Simulation summary

| formula | system | functional | remark | relative energy of substitutional O, referenced to the most stable O state there [eV] | relative energy of interstitial O, referenced to the most stable O state there [eV] |
|---|---|---|---|---|---|
| O diffusion along the Σ13 (31-40)[0001] symmetric tilt grain boundary in hcp Ru | - | DFT (r2SCAN) | this method missed its lab check | 0.58 | 0.00 |
| diffusive transport of oxygen along the Cu(111)/TiN(111) coincidence interface (TiN terminated by Ti) | 4:3 coincidence cell, rotation angle 30°, TiN strained by -2.4% and -2.4% | DFT-PBEsol | the same calculation in r2SCAN missed its lab check; an idealized interface | 0.48 | 0.00 |
| O diffusion along the coherent interface of Rh(111) with Ru(0001) | matched at 1:1 surface cells, rotated by 0°, Ru strained by -0.6% and -0.6% | DFT-PBEsol | the same calculation in r2SCAN missed its lab check; an idealized interface | 0.00 | 0.05 |
| O diffusion along the coincidence interface of Cu(111) with bcc Ta(110) | CSL-type match of 14:10 surface cells, in-plane rotation 10.2°, Ta strain 3.1% and -2.7% | DFT (r2SCAN) | this method missed its lab check; an idealized interface | 0.90 | 0.00 |